Computed values

Compound & System & Theory & Bond length from Ta to the ligand's phenolic O [Å] & d(Ta–O$_{oxo}$) [Å] & Ta–OH bond length [Å] & Ta–OH2 bond length [Å] \\
\hline
[TaO(C$_6$H$_4$O$_2$)(OH)$_2$(H$_2$O)]- in aqueous media & distorted octahedral, singlet, ligand bound by 2 phenolic O; ligand, in any protonation state: catecholate & B3LYP-D4/C-PCM with no outer waters & 2.074 & 1.782 & 1.978 & 2.492 \\